First-principles data

We ran r2SCAN on r2SCAN+rVV10 geometries on a surface Cu atom (bonded to 9 Cu, and to Cl and Al of the adsorbate; 0.1 Å above the adsorbate-free surface's top heavy atom) beside the adsorbed product of the step AlCl3 → AlCl2* + Cl* on adsorbate-free Cu(111) (surface concentration Γ = 1.14 nm⁻²) (remark: the product may have lower forms) and found that its initial-state Bader charge of Cu (no core hole) is 0.11 e and its Q_Bader of Cu (final state, incl. core-hole charge) is 0.61 e.